Calculated properties

- ordered Mg2.5Zn0.5In (C2/m, No. 12), Pb incorporated on the In sublattice, substitution level 1/8: PET-OMat-S (machine-learned potential) substitution energy 0.1 eV
- Ni5Zn2As (I4/mmm), (100) surface, 9.0 Å film: rMS-RPBEl work function 4.5 eV